Calculations on a bilayer of GaSe-type Ga2SeTe (Te-Ga-Ga-Se from the bottom) on GaSe-type Ga2SeTe (Se-Ga-Ga-Te from the bottom) with its upper layer shifted 5/12 of the cell's long diagonal from AbbA AbbA stacking (sites lettered from the bottom, anions in capitals, AbbA BccB is at 1/3) with r2SCAN+rVV10 (remark: not checked against measurements) yield an energy relative to AbbA BccB stacking of 8.60 meV per unit cell, an interlayer spacing between the facing atomic planes of 3.669 Å and an electrostatic potential step (vacuum above minus below) of -18.0 mV.